r²SCAN run on TaMnFe (Imma, No. 74) finished: mean Bader charge (Ta) = 0.81 e, mean Bader charge (Mn) = -0.27 e, mean Bader charge (Fe) = -0.55 e
r²SCAN run on MgAg2Zn3 (C2/m) finished: mean Bader charge (Mg) = 1.57 e, mean Bader charge (Ag) = -0.70 e, mean Bader charge (Zn) = -0.06 e